DFT results

The ligand transfer F* + GeCl4 → Cl* + GeFCl3, which hands Cl to a top Hf atom (originally bonded to 5 F and 1 O) on amorphous HfO2 with 6.7 F per nm² (1.19 nm² cell) was studied in r²SCAN+rVV10 (remark: one patch of a glass that a learned potential made; the surface is metastable, as it has a lower form), where its Cl-Hf separation at the saddle point (bond formed in the reaction) equals 2.54 Å, its Ge-F separation at the saddle point (bond formed in the reaction) equals 1.90 Å, its Ge-Cl separation at the saddle point (bond broken in the reaction) equals 2.47 Å, its F-Hf separation at the saddle point (bond broken in the reaction) equals 2.18 Å and its lower bound on ν‡, the imaginary frequency at the saddle point equals 42 cm⁻¹.